DFT results

bare Mo(110) surface, Mo(CO)6 adsorbed on a full inhibitor layer of ethanol (bound by EtOH → C2H5O* + ½ H2; 5.9 per nm²), less one molecule per cell,, cell footprint 1.54 nm² | r2SCAN+rVV10 (remark: the adsorbed molecule has taken so much charge that it has all but reacted; the inhibitors move aside, over an unknown barrier; the reference layer relaxed to a lower form) | shortest distance from the molecule's C to the surface's Mo 2.05 Å | height of the precursor's Mo above the undisturbed layer's top heavy atom -1.2 Å | net Bader charge of the adsorbed molecule -3.94 e